Formula, Symmetry, System, Method, Remark, Result
SrAuGa2Sn, Imm2, "(100) surface, 8.7 Å film", AM05, -, computed VBM–CBM gap 0.00 eV
monoclinic Ba1 Ca1 O3 Pd1, C2/c, -, MACE-MPA-0 (machine-learned potential), doubtful: the cell and its end members may not have kept one structure, mixing energy relative to Ba2PdO3 and Ca2PdO3 in the Immm structure 77.72 meV per atom